Compound & Case & Method & Remark & Result \\
\hline
Si vacancy near the interface of nitrided SiO2 on Si(110) & 2.7 Å deep on the Si side of interface 1, 4 Si bonds at the site & HSE06 & one site in one model; one charge is only metastable; a nearby site is lower; a lower state of another sort isn't counted; the defect moves or rebonds away from this site; includes a wider rearrangement of the stack; its rebonding leaves an atom further out short of a bond; this method missed its lab check & ε(0/-2) − E_VBM, Si 1.23 eV; depth of the (0/-2) transition level below the Si conduction band edge -0.10 eV; thermodynamic transition level ε(0/-2) relative to the valence band maximum of amorphous SiO₂ 4.71 eV; trap depth below the conduction band of amorphous SiO₂, 0/-2 transition 2.77 eV \\
interstitial H near the Al₂O₃/Si(001) interface & 0.2 Å into the amorphous Al2O3 from interface 1, the upper (001) face of Si against Al2O3, bonded to 1 O at charge +1, bonded to 1 Si at charge -1 & TASK & one site in one model; includes a wider rearrangement of the stack; not converged with the cell's size; its depth differs with its charge; the same calculation in HSE06 missed its lab check & ε(+1/-1) − E_VBM, Si 0.36 eV \\